Simulation summary

## gaseous Fe(CO)(NO)2⁺, doublet, cation of: carbonyldinitrosyliron
ωB97X-D3(BJ) results
lowest Hirshfeld spin population on one nitrosyl ligand: -0.94
highest Hirshfeld spin population on one nitrosyl ligand: -0.90